First-principles data

interstitial Ti atom located within the sheet of suspended monolayer InSe | HSE06 (remark: the same atoms are lower as another defect; not checked against measurements) | binding energy of the free neutral atom to the sheet (positive if bound): 2.26 eV
interstitial Se inside the layer in free-standing monolayer 1T-PtSe2 | r2SCAN+rVV10 (remark: depends on the cell's size; the same atoms are lower as another defect; not checked against measurements) | binding energy of the free neutral atom to the sheet (positive if bound): -0.14 eV